{"compound": "Co2GaGe", "space_group": "Fm-3m", "system": "(110) surface, 6.1 Å film", "method": "HSE12s", "net magnetic moment μ [μB/atom]": 0.93}
{"compound": "VCrMnSi", "space_group": "F-43m", "system": "(110) surface, 8.0 Å film", "method": "LDA", "remark": "doubtful", "net magnetic moment μ [μB/atom]": 0.55}
{"compound": "L12 MnPt3", "method": "PBEsol", "net magnetic moment μ [μB/atom]": 1.05, "lab value": "saturation moment per atom = 1.01 μB (Cu3Au type, 0 K, ordered state)"}
{"compound": "Rh3NiGa2 (11-20)", "space_group": "#164", "system": "4.2 Å thick", "method": "r²SCAN", "net magnetic moment μ [μB/atom]": 0.33}
{"compound": "Nb2Co3Sn (10-10)", "space_group": "#194", "system": "4.3 Å thick", "method": "LDA", "net magnetic moment μ [μB/atom]": 0.21}
{"compound": "SrMnSi", "space_group": "#129", "method": "r²SCAN", "net magnetic moment μ [μB/atom]": 0.77}
{"compound": "Mn2TiS4 (010)", "space_group": "#8", "system": "6.4 Å thick", "method": "HSE06", "net magnetic moment μ [μB/atom]": 1.29}
{"compound": "CsVS2 (001)", "space_group": "#15", "system": "10.3 Å thick", "method": "r²SCAN", "net magnetic moment μ [μB/atom]": 0.38}
{"compound": "Zr2Ti2CrN5", "space_group": "I4/mmm", "system": "(110) surface, 6.6 Å film", "method": "PBEsol", "net magnetic moment μ [μB/atom]": 0.29}
{"compound": "Fe2Al (001)", "space_group": "#141", "system": "11.2 Å thick", "method": "HSE06", "net magnetic moment μ [μB/atom]": 1.78}
{"compound": "FeNb2Te6", "space_group": "#12", "method": "r²SCAN+rVV10", "net magnetic moment μ [μB/atom]": 0.28}
{"compound": "FeCuO3", "space_group": "#148", "method": "MS-PBEl", "remark": "not the ground state", "net magnetic moment μ [μB/atom]": 0.60}
{"compound": "Co3Ag (11-20)", "space_group": "#187", "system": "3.9 Å thick", "method": "HSE06", "net magnetic moment μ [μB/atom]": 1.55}
{"compound": "TaFeRhZn", "space_group": "F-43m", "system": "(110) surface, 8.5 Å film", "method": "PBEsol", "net magnetic moment μ [μB/atom]": 0.17}
{"compound": "Sc3CoCu2 (010)", "space_group": "#65", "system": "6.7 Å thick", "method": "PBEsol", "net magnetic moment μ [μB/atom]": 0.02}
{"compound": "CoPd2", "space_group": "C2/m", "system": "(001) surface, 17.8 Å film", "method": "HSE03", "remark": "doubtful: the cells may be in different spin or electronic states, so their differences needn't come from the stated change", "net magnetic moment μ [μB/atom]": 0.94}
{"compound": "HfMn2P2 (100)", "space_group": "#139", "system": "3.8 Å thick", "method": "PBEsol+SOC", "net magnetic moment μ [μB/atom]": 1.18}
{"compound": "MgMn2F6", "space_group": "R-3", "system": "(0001) surface, 10.1 Å film", "method": "r²SCAN+rVV10", "net magnetic moment μ [μB/atom]": 1.11}
{"compound": "NbCrPt14", "space_group": "#2", "method": "PBEsol", "net magnetic moment μ [μB/atom]": 0.11}
{"compound": "RhCo2Ni (11-20)", "space_group": "#156", "system": "7.7 Å thick", "method": "PBEsol", "net magnetic moment μ [μB/atom]": 1.20}
{"compound": "HfVS2Se2", "space_group": "#12", "system": "2D slab, layer count 1", "method": "PBEsol", "net magnetic moment μ [μB/atom]": 0.18}
{"compound": "NiRhF6", "space_group": "#148", "method": "PBEsol", "net magnetic moment μ [μB/atom]": 0.37}
{"compound": "MnNiP (001)", "space_group": "#129", "system": "11.6 Å thick", "method": "LDA", "net magnetic moment μ [μB/atom]": 1.22}
{"compound": "PdNiCu", "space_group": "I4mm", "system": "(110) surface, 9.4 Å film", "method": "HSE06", "remark": "doubtful: the cells may be in different spin or electronic states, so their differences needn't come from the stated change", "net magnetic moment μ [μB/atom]": 0.34}
{"compound": "Sc2MnRh3 (100)", "space_group": "#65", "system": "8.7 Å thick", "method": "r²SCAN", "net magnetic moment μ [μB/atom]": 0.77}
{"compound": "TlCrOsO6", "space_group": "P312", "system": "(11-20) surface, 5.1 Å film", "method": "EV93", "net magnetic moment μ [μB/atom]": 0.11}
{"compound": "CuMoO4", "space_group": "Cmcm", "system": "(110) surface, 4.8 Å film", "method": "PBEsol", "net magnetic moment μ [μB/atom]": 0.17}
{"compound": "Ta3Fe7CoSn", "space_group": "#160", "method": "r²SCAN", "net magnetic moment μ [μB/atom]": 1.30}
{"compound": "In2FeRuGa2", "space_group": "#38", "method": "PBEsol", "net magnetic moment μ [μB/atom]": 0.07}
{"compound": "CoNiCu3Al5", "space_group": "#99", "method": "PBEsol", "net magnetic moment μ [μB/atom]": 0.05}
{"compound": "MnAu3", "system": "thin (100)-oriented layer, ≈8 Å thick, Au → Pd substitution at the outermost Au sites", "method": "WC", "net magnetic moment μ [μB/atom]": 1.16}
{"compound": "Fe2Ir3Zn (110)", "space_group": "#123", "system": "3.8 Å thick", "method": "LDA", "net magnetic moment μ [μB/atom]": 0.82}